{"formula": "CsCl-type VFe", "xc": "time-dependent r2SCAN", "main EELS peak energy (TDDFT) [eV]": 23.7}
{"formula": "AgInSnSe4 (silver indium tin selenide)", "sg": "I-4", "case": "(110) facet", "xc": "r2SCAN+rVV10", "surface energy [J m⁻²]": 0.63}
{"formula": "Ca2SiSe4", "sg": "Pnma", "xc": "Boltzmann equation in r2SCAN", "wave-like tunneling fraction of the lattice thermal conductivity at 300 K from the Boltzmann transport equation with r2SCAN [%]": 8.00, "ratio of maximum to minimum directional lattice thermal conductivity at 300 K from the Boltzmann transport equation with the r2SCAN functional": 1.88, "smallest eigenvalue of the κL tensor at 300 K (r2SCAN-BTE) [W/mK]": 1.65, "mean relative spectral width of the phonon modes at 300 K from Boltzmann transport theory at the r²SCAN level [%]": 1.70, "Tr(κL)/3 (r2SCAN, T = 300 K) [W/mK]": 2.4}
{"formula": "LiZn2GaS4 (lithium zinc gallium sulfide)", "sg": "I-42m", "case": "(102) facet", "xc": "r2SCAN", "surface energy [J m⁻²]": 0.58}
{"formula": "Al2S3 (aluminum sulfide)", "sg": "R-3c", "xc": "r2SCAN's bands fitted to HSE06's (with spin-orbit coupling)", "HSE06+SOC band gap of the bands used [eV]": 3.37}
{"formula": "HfZrO (hafnium zirconium oxide)", "sg": "P21/c", "case": "(001) facet", "xc": "r2SCAN", "E_vac − EF [eV]": 3.21}
{"formula": "BaAl12O19 (barium aluminum oxide)", "sg": "P63mc", "xc": "r2SCAN", "average sound velocity vm [km s⁻¹]": 6.07, "maximum speed of sound in any direction [km s⁻¹]": 10.19, "minimum acoustic velocity v_min over all propagation directions [km s⁻¹]": 5.11, "polycrystalline acoustic impedance [MRayl]": 39.9, "κ_min (Cahill, 300 K) [W/mK]": 1.67}
{"formula": "orthorhombic LaInO3", "sg": "Pnma", "xc": "HSE06", "calculated VBM–CBM gap [eV]": 4.34}
{"formula": "Sr2CdAs2 (strontium cadmium arsenide)", "sg": "Cmc21", "xc": "at 0 K, r2SCAN", "largest linear electro-optic coefficient at constant strain [pm/V]": 1.12, "maximum clamped n³r/ε (ε along the applied field) [pm/V]": 1.81, "clamped (n³r)_max [pm/V]": 28.7}
{"formula": "GeO2", "sg": "I-42d", "measured": "GeO2 (phase not stated): density = 4.228 g/cm³ (given as specific gravity), cohesive energy = 5.01 eV per atom (heats of formation)", "xc": "r2SCAN", "mass per unit volume [g/cm^3]": 3.62, "decomposition energy (negative if stable) [meV/atom]": 73, "cohesive energy Ec [eV per atom]": 4.93}
{"formula": "CuPt-ordered GaAlAs2", "sg": "R3m", "xc": "r2SCAN+rVV10", "κL along the highest-κ direction at 300 K (r2SCAN, BTE) [W/mK]": 46.26}
{"formula": "Sc2CSb", "sg": "P63/mmc", "xc": "r2SCAN", "signed spin polarisation of the current (majority +, minority −) [%]": 0.00, "smallest principal plasma frequency [eV]": 1.30, "ħω_p (largest principal component) [eV]": 5.46, "ρλ product [10⁻¹⁶ Ω m²]": 20.8, "resistivity times electron mean free path along the axis where the product is smallest [10⁻¹⁶ Ω m²]": 14.6, "resistivity scaling figure of merit ρ0 × λ (worst axis) [10⁻¹⁶ Ω m²]": 141.7}